First-principles data

1. phenakite-type lithium selenate: r2SCAN shifted to the HSE06 gap refractive index at long wavelengths 1.60, electronic permittivity 2.56, refractive index at 589 nm 1.62, birefringence at long wavelengths 0.008, birefringence at 589 nm 0.008, Abbe number 60
2. Gd(SO4)(OH) (space group P21/c): r2SCAN shifted to the HSE06 gap refractive index at long wavelengths 1.69, electronic permittivity 2.85, refractive index at 589 nm 1.70, birefringence at long wavelengths 0.017, birefringence at 589 nm 0.018, Abbe number 92
3. triclinic MgGe₂O₅ (space group P1̄, No. 2): r2SCAN shifted to the HSE06 gap refractive index at long wavelengths 1.82, electronic permittivity 3.32, refractive index at 589 nm 1.85, birefringence at long wavelengths 0.042, birefringence at 589 nm 0.043, Abbe number 51
4. triclinic C₂H₉N₅O₇ (space group P1̄, No. 2): r2SCAN+rVV10 shifted to the HSE06 gap refractive index at long wavelengths 1.83, electronic permittivity 3.34, refractive index at 589 nm 1.93, birefringence at long wavelengths 0.516, birefringence at 589 nm 0.643, Abbe number 8.1
5. monoclinic CsCO₃ (space group P2₁/c, No. 14): r2SCAN shifted to the HSE06 gap refractive index at long wavelengths 1.58, electronic permittivity 2.50, refractive index at 589 nm 1.60, birefringence at long wavelengths 0.078, birefringence at 589 nm 0.081, Abbe number 58
6. triclinic InICl₂ (space group P1̄, No. 2): r2SCAN+rVV10 shifted to the HSE06 gap refractive index at long wavelengths 1.99, electronic permittivity 3.96, refractive index at 589 nm 2.06, birefringence at long wavelengths 0.156, birefringence at 589 nm 0.203, Abbe number 17
7. triclinic C₁₂H₁₁N₃O₃ (space group P1̄, No. 2): r2SCAN+rVV10 shifted to the HSE06 gap refractive index at long wavelengths 1.83, electronic permittivity 3.36, refractive index at 589 nm 1.91, birefringence at long wavelengths 0.496, birefringence at 589 nm 0.609, Abbe number 14
8. KNdSiSe4 (space group P21): r2SCAN+rVV10 shifted to the HSE06 gap refractive index at long wavelengths 2.33, electronic permittivity 5.42, refractive index at 589 nm 2.46, birefringence at long wavelengths 0.096, birefringence at 589 nm 0.127, Abbe number 13
9. In4SnSe7 (space group Pmn21): r2SCAN+rVV10 shifted to the HSE06 gap refractive index at long wavelengths 2.61, electronic permittivity 6.79, refractive index at 589 nm 2.92, birefringence at long wavelengths 0.031, birefringence at 589 nm 0.062, onset of direct absorption at 1 per μm 2.37 eV
10. γ-lead tetragermanate: r2SCAN shifted to the HSE06 gap refractive index at long wavelengths 1.88, electronic permittivity 3.52, refractive index at 589 nm 1.91, birefringence at long wavelengths 0.053, birefringence at 589 nm 0.057, Abbe number 38 [measured: PbGe4O9 (otjisumeite): refractive index 1.92 (single crystal, at 589 nm, least principal value)]
11. InSnAsSe (space group P3m1): r2SCAN+rVV10 shifted to the HSE06 gap refractive index at long wavelengths 3.40, electronic permittivity 11.6, refractive index at 589 nm 3.83, birefringence at long wavelengths 0.341, birefringence at 589 nm 0.168, onset of direct absorption at 1 per μm 0.61 eV
12. Tl2O (space group R-3m): r2SCAN+rVV10 shifted to the HSE06 gap refractive index at long wavelengths 3.42, electronic permittivity 11.7, refractive index at 589 nm 2.95, birefringence at long wavelengths 0.175, birefringence at 589 nm 0.008, onset of direct absorption at 1 per μm 1.25 eV